PBEsol+SOC + Landauer transport predicts that F at the (114)[1-10] Σ9 STGB of bcc W (interstitial segregant, 1.17 atoms/nm² of boundary) (remark: the same calculation in r2SCAN missed its lab check on pure metals' clean boundaries; may not be converged) has an excess specific resistance relative to the clean boundary of 0.080 fΩ m², a specific resistance of 1.68 fΩ m², a R̄ of 57.5 % and an area-normalised Landauer conductance, G/A of 0.3426 ×10¹⁵ S/m². r²SCAN + Landauer transport gives Ru at the fcc Cu Σ13(431)[-111] STGB (substituted for Cu, areal solute concentration 1.02 atoms/nm²) (remark: this method missed its lab check on pure metals' clean boundaries; what a magnetic solute adds depends strongly on the functional; the functionals differ on the solute's moment; may not be converged) an excess specific resistance relative to the clean boundary of 0.156 fΩ m², a specific resistance of 0.298 fΩ m², a R̄ of 25.6 % and an area-normalised Landauer conductance, G/A of 0.8607 ×10¹⁵ S/m². r²SCAN + Landauer transport gives Ag solute at the (11-21)[1-100] STGB in hcp Ru (substituted for Ru, areal solute concentration 1.19 atoms/nm²) (remark: this method missed its lab check on pure metals' clean boundaries; may not be converged) an excess specific resistance relative to the clean boundary of 0.082 fΩ m², a specific resistance of 0.478 fΩ m², a R̄ of 42.8 % and an area-normalised Landauer conductance, G/A of 0.8960 ×10¹⁵ S/m².